{"compound": "Cd4IBr5Cl2", "system": "sheet", "method": "PET-OMat-S (machine-learned potential)", "remark": "doubtful: the cell and its end members may not have kept one structure", "E_mix (reference: Cd₂I₃Cl and Cd₂Br₃Cl sheets of the same type) [meV per atom]": 1.008}